Calculated properties

Compound & Symmetry & System & Functional & Result \\
\hline
Sn3Si5 & P-43m & +1.2% uniaxial strain along [111] & MACE-MPA-0 (machine-learned potential) & lowest ω$_{opt}$(Γ) (< 0 if imaginary) 79.21 cm^-1 \\
TaVSe$_5$ & Pm & under 1 GPa pressure & DFT-PBEsol & cell volume per atom 25.9 Å3/atom \\
KAgCoO$_2$ & P$\bar{1}$ & - & DFT-r2SCAN & magnetic moment 0.10 μ_B/atom \\
Ti2WGe6 & C222 & -3% biaxial strain in the (001) plane & r²SCAN+rVV10 & near-Fermi-level density of states (DOS, window half-width ≈ 0.2 eV) 0.295 states/eV per atom \\